First-principles data

At the TASK level, an O vacancy with added 2 H near the interface of nitrided SiO2 on the polar faces of 4H-SiC (0.9 Å into the amorphous SiO2 from interface 1, the Si face, (0001), of 4H-SiC against nitrided SiO2) (remark: one site in one model; a metastable level in HSE06; the same calculation in HSE06 missed its lab check) shows a Fermi level above the 4H-SiC VBM at which charge states +2 and +1 have equal formation energy of 1.23 eV.